Task: estimate the SevenNet-l3i5+D3(BJ) (machine-learned potential) result for C1 O6 Si1 Sr2 (space group R32, #155).
Answer: incompressibility 59 GPa